Calculated properties

r²SCAN ΔSCF gives a Ga atom (neighbours O at 1.83, 1.83, 1.87, 1.97 and 2.32 Å; nearest metal Ga at 2.93 Å) in amorphous In-Ga-O with In:Ga = 1:2 (defect-free, quenched sample 6) (remark: not checked against measurements; a learned potential made the glass) a core-level Ga 2p binding-energy shift (relative to its element's mean in the defect-free film) of 0.11 eV.
HSE06 ΔSCF on r²SCAN geometries predicts that a Ga atom (neighbours O at 1.84, 1.88, 1.96, 1.96 and 2.02 Å; nearest metal Ga at 2.97 Å; 2.41 Å from the defect) at interstitial H (charge +1; as a hydroxyl; nearest metals Ga at 2.4 Å, Ga at 2.4 Å, Ga at 2.5 Å, Ga at 2.5 Å and Ga at 2.6 Å) in amorphous Ga2O3 (remark: not checked against measurements; a learned potential made the glass; without the cell's charged background, about 0.2 eV higher per unit of positive charge) has a core-level Ga 2p binding-energy shift (relative to its element's mean in the defect-free film) of 0.03 eV.
LAK ΔSCF on r²SCAN geometries gives a Ga atom (with a share of the trapped electrons; neighbours O at 1.86, 1.89 and 1.94 Å; nearest metal Ga at 2.47 Å; 3.79 Å from the defect) at interstitial H (charge -1; as a hydroxyl; nearest metals Zn at 2.4 Å, Zn at 2.5 Å, Ga at 2.6 Å, Zn at 2.7 Å and Ga at 3.2 Å) in amorphous Ga-Zn-O with Ga:Zn = 1:2 (remark: not checked against measurements; a learned potential made the glass; the structure isn't a minimum in HSE06; metals trap two of the electrons, and in HSE06 such forms are almost never as stable as charge +1; includes a lasting rearrangement of the glass; without the cell's charged background, about 0.2 eV higher per unit of positive charge) a core-level Ga 2p binding-energy shift (relative to its element's mean in the defect-free film) of 0.09 eV.
PBEsol ΔSCF on r²SCAN geometries predicts that a pair made of a S atom occupying an As lattice site and an As antisite on the Ga site in zinc-blende AsGa (charge +1, atom: Ga with 1 S at 2.36 Å and 3 As at 2.42 to 2.46 Å, 2.4 Å from the defect) (remark: such values missed their lab check, which had only other elements; one k-point can split like atoms by about 0.3 eV) has a core-level Ga 2p binding-energy shift (relative to the perfect crystal) of 0.41 eV.